DFT (r2SCAN) run on single-layer GeS with the SnS-type structure, at +2% strain along the armchair axis with the other axis held, in a form with the polar displacement turned along the zigzag axis, on the polar form's lattice (remark: not checked against measurements) finished: energy relative to the polar form = 1077.05 meV per 4-atom cell
HSE06 on r²SCAN+rVV10 geometries run on single-layer GeSe with the SnS-type structure, at +4% strain along the armchair axis with the other axis held, in a form with no polar shift, on the polar form's lattice (remark: not checked against measurements) finished: energy relative to the polar form = 737.20 meV per 4-atom cell